Simulation summary

| Compound | Symmetry | System | Method | Remark | Result |
|---|---|---|---|---|---|
| NaInAs | P-1 | - | SevenNet-l3i5 (machine-learned potential) | - | volume per atom 28 Å3/atom |
| AuInBi | P63mc | - | HSE12s | - | density of states within about 0.2 eV of the Fermi energy 0.420 states/eV per atom |
| Pt$_{2}$Zn$_{3}$Sn$_{2}$ | #194 | - | DFT (PBEsol) | - | density of states within about 0.4 eV of the Fermi energy 0.272 states/eV per atom |
| Sb$_{2}$AsS$_{2}$ | #12 | $\mathrm{Co_{As}}$, 1 of 6 replaced | HSEsol | - | calculated max. energy gap near E$_{F}$ 0.537 eV; calculated energy separation between the highest filled and lowest empty states 0.537 eV |
| SrMnGe(100) surface | #129 | 6.0 Å thick layer | DFT (PBEsol) | - | density of states within about 0.2 eV of the Fermi energy 0.882 states/eV per atom; DOS spin polarization near E$_{F}$ 11.04 %; largest atomic spin magnetic moment 2.549 μB |
| RuLaBa$_2$O$_6$ | R$\bar{3}$ | Sc$_\text{Ba}$, 1-in-6 replacement | r2SCAN meta-GGA | not the ground state | ΔV$_{atom}$/V$_{atom}$ -3.409 % |
| AgMnSe2 | P-3m1 | (10-10) surface, 13.0 Å film | r2SCAN+rVV10 | - | WF 5.5 eV |
| NaBC(11-20) surface | #194 | 8.4 Å thick layer | DFT (PBEsol) | - | electron affinity (EA) 1.9 eV |
| Ti$_{2}$VMo$_{2}$ | #166 | $\mathrm{Ta_{Ti}}$, 1 of 14 replaced | HSE06 hybrid DFT | - | ΔE$_{sub}$ 0.0 eV |
| SrCaCr$_{2}$O$_{8}$(100) surface | #119 | 3.7 Å thick layer | SG4 | - | electron affinity (EA) 3.9 eV |
| CdSbP | #5 | - | r2SCAN+SOC | doubtful: it includes the strain energy of another functional's geometry | E$_{form}$ -0.1 eV/atom |
| Ta3Mo5 | I4mm | - | PET-OMAD-S (machine-learned potential) | - | E$_{form}$ -0.1 eV/atom |